Within r2SCAN+U shifted to the HSE06 gap, monoclinic MgMn3CrO8 (space group C2/m) is found to have a refractive index at 589 nm (at 9° from a) of 2.23, a refractive index at 589 nm (nearly perpendicular to the ab plane) of 2.35 and a refractive index at 589 nm (along b) of 2.47. orthorhombic Y3GeC (space group Cmcm) was studied in r²SCAN, where its mean Bader basin volume (Y) equals 17.6 Å³, its mean Bader basin volume (Ge) equals 36.4 Å³ and its mean Bader basin volume (C) equals 21.1 Å³.